Crystal  Space group  System  Functional  Remark  Result
MnFe2Ni3  Pmmm  (100) in-plane biaxial strain of -3.6%  PET-OMat-S (machine-learned potential)  -  volume 10.5 Å³ per atom
Nb2Mo2S5Se3  -  2D sheet, biaxial strain ε∥ = +2%  revPBE  -  work function 5.73 eV
CaCuF3  P2/m  -  GW (G0W0 from LDA)  -  calculated smallest direct gap 5.484 eV
CuAu-ordered Ga2AsP  -  (001) in-plane biaxial strain of -3%  PBEsol  -  lattice constant a 3.805 Å; lattice constant c 5.691 Å; density 4.945 g/cm³; mean distance to the nearest neighbour 2.360 Å; shortest distance from As to its first shell of neighbours 2.407 Å; longest distance from As to its first shell of neighbours 2.407 Å
Na4TaO4  I4/m  -  SevenNet-0 (machine-learned potential)  -  shear modulus (Hill average) 17.29 GPa; Young's modulus (Hill average) 45.42 GPa; elastic constant C11 47.57 GPa; elastic constant C12 32.82 GPa; elastic constant C13 37.05 GPa; elastic constant C33 64.48 GPa
YSc3InN5  R3m  (0001) in-plane biaxial strain of +2.4%  PBEsol  -  lattice constant a 3.336 Å; lattice constant c 38.91 Å; density 5.427 g/cm³; mean distance to the nearest neighbour 2.303 Å; shortest distance from N to its first shell of neighbours 2.260 Å; longest distance from N to its first shell of neighbours 2.380 Å
In4ISe2S  Cm  at a pressure of 1 GPa  SCAN  -  density of states within about 0.2 eV of the Fermi level 0.455 states/eV per atom
kesterite Cu2ZnSnSe4  I-4  +1.12% shear strain between [110] and [001]  PET-OMat-S (machine-learned potential)  -  energy relative to the unstrained cell 0.314 meV/atom; shear stress 0.372 GPa
Zr2S3Te  P3m1  on the lattice of W2S3Te  PBE+D3(BJ)  -  density of states within about 0.2 eV of the Fermi level 0.679 states/eV per atom
YAl7N8  Cmmm  -  SevenNet-0 (machine-learned potential)  -  volume 9.3 Å³ per atom
CoNiAl2  Cmmm  (001) in-plane biaxial strain of +0.5%  MEAM (force field)  doubtful: it relaxed to a cell whose proportions differ from the given one's by over 8%  energy relative to the unstrained cell 0.390 meV/atom; mean in-plane stress, positive in tension 1.014 GPa
AlBAs2  R3m  under uniaxial strain of +3% in the [0001] direction  LDA  -  lattice constant a 3.634 Å; lattice constant c 19.05 Å; density 4.289 g/cm³; mean distance to the nearest neighbour 2.185 Å; shortest distance from As to its first shell of neighbours 2.091 Å; longest distance from As to its first shell of neighbours 2.517 Å